Within r2SCAN+rVV10, the reaction C5H10F3OSi* + H* → C5H11F3OSi at a full inhibitor layer of (dimethylamino)dimethyl(3,3,3-trifluoropropyl)silane (bound by SiMe2(C2H4CF3)(NMe2) + H* → SiC5H10F3* + C2H7N; 1.7 per nm²) on a-HfO2 with a surface OH coverage of 6.7 per nm² (cell footprint 1.19 nm²) (remark: one patch of a glass that a learned potential made) is found to have a dTS(H–O) of the bond formed in the reaction of 1.09 Å, a dTS(O–H) of the bond cleaved in the reaction of 1.39 Å, a dTS(O–Hf) of the bond cleaved in the reaction of 2.24 Å, a lower bound for the imaginary normal-mode frequency of the first-order saddle point of 427 cm-1 and a zero-point energy change from the reactant state to the transition state of -0.09 eV.